Simulation summary

aqueous-phase oxidation by H<sub>2</sub>SO<sub>5</sub> of the Si-H bond in silicon modeled as a Si(SiH<sub>3</sub>)F<sub>2</sub>-H cluster, 3 further explicit waters, etchant at 1 mol/L, its parts already together, multistep oxidation; ωB97M-V/C-PCM//B3LYP-D4 (remark: this method missed its lab check); Gibbs energy of activation at 25 °C taken as the largest increase from the reactants or any preceding minimum: 112.2 kJ mol⁻¹; log₁₀(k<sub>TST</sub>/s⁻¹) per bond (25 °C, [preassociated etchant] = 1 M): -6.9
amorphous InGaZnO<sub>4</sub> surface carrying 6.9 × 10¹⁴ OH/cm², band of the antisymmetric deformation of CH3 bonded to Al (4 modes per cell) at the reacting site after the step O-H* + AlMe3 → O-AlMe2* + CH4, 1.2 nm² cell; DFT-PBEsol (remark: not checked against measurements; one small patch, and a learned potential made the glass; the product may have lower forms); infrared band strength per cell for out-of-plane polarisation: 3.4 km/mol